Computed values

Crystal & Symmetry & Theory & Result \\
\hline
Sr2CuAu4Al3 & No. 115 & DFT (r2SCAN) & DOS at the Fermi level (SOC included) 0.46 per eV per atom \\
LiYCdCl6 & No. 163 & DFT (r2SCAN) & r2SCAN band gap before spin-orbit correction 4.89 eV \\
LaAsSe & No. 139 & r2SCAN+rVV10 & N(EF) 0.14 per eV per atom \\
Sr6Mn2RuO12 & No. 12 & r2SCAN+U & magnetic moment per atom 0.19 μB per atom \\
Nb2NiRuSn2 & No. 122 & DFT (r2SCAN) & Pugh's ductility index (B/G) 2.21; vl 5.51 km/s; transverse sound velocity 2.92 km/s; Debye sound velocity vD 3.27 km/s; Debye temp. 366 K; amorphous limit of the lattice thermal conductivity 0.90 W/(m K) \\
CaCuP2O7 & P-1 & DFT (r2SCAN) & electron DOS effective mass 28 m0; electron effective density of states (Nc) at 300 K 3.6e+21 cm^-3; separation between the lowest conduction band and the next one of the same spin 0.00 eV; hole eff. mass 27 m0; mdh* 15 m0; NV (300 K) 1.5e+21 cm^-3 \\
PbTcO4 & No. 14 & DFT (r2SCAN) & number of 2p electrons per oxygen atom in filled states 4.8; occupied O 2p band center relative to the Fermi level -4.81 eV \\
Ca5MnO6 & No. 12 & r2SCAN+U & B0 122 GPa \\